DFT results

Formula & Case & Functional & Remark & Negative of the Rice–Wang embrittling potency for an antisite atom on the MoSi$_{2}$ fracture surface [eV] \\
\hline
Si substituting for Mo at the coincidence interface of tetragonal MoSi2(110) with Si-terminated 3C-SiC(111) & 1 antisite/0.71 nm², 4:9 surface-cell match, twist angle 0.1°, strain in SiC of -2% and -2.3% & RPBE & the same calculation in r2SCAN missed its lab check; an idealized interface, with no sites tried inside the SiC & -0.94 \\